## rhombohedral Ag4Al3 in R3, No. 146, neutral silver vacancy defect (v(Ag)) (site 2 of 2), cell size N_atoms = 28
rev-vdW-DF2 results
electronic density of states near the Fermi level (within about 0.4 eV): 0.311 states/eV per atom

## tetragonal Sr4RuFe3O12 in P4/mmm, No. 123, neutral boron in an interstitial position (B(i)), cell size N_atoms = 40
MS1 results
electronic density of states near the Fermi level (within about 0.4 eV): 0.161 states/eV per atom
near-E_F spin polarization: -37.27 %
net spin magnetization integrated over the cell: 28.88 Bohr magnetons
largest atomic spin magnetic moment: 3.951 Bohr magnetons

## rhombohedral MnNi2Al4 in R-3m, No. 166
PBEsol results
electronic density of states near the Fermi level (within about 0.4 eV): 0.561 states/eV per atom
near-E_F spin polarization: -53.71 %
largest atomic spin magnetic moment: 1.852 Bohr magnetons

## Au6Ag15Zn10Ni2 in Cm, close pair
r²SCAN+rVV10 results
electronic density of states near the Fermi level (within about 0.4 eV): 0.336 states/eV per atom